- alpha-cristobalite SiO2 (101) surface carrying 4.9 × 10¹⁴ single silanols/cm², band of the skeletal bend at CH bonded to two C and Ru (mixed with the antisymmetric Ru-C stretch of CH bonded to two C and Ru; the higher in wavenumber of 2 such; one mode per cell) at the reacting site after the step Ru(chd)(CO)3 → Ru(chd)(CO)2* + CO (chd = 1,3-cyclohexadiene), 1.6 nm² per periodic cell: rev-vdW-DF2 (remark: such values missed their lab check in r2SCAN+rVV10; the product may have lower forms) harmonic vibrational frequency 612 cm⁻¹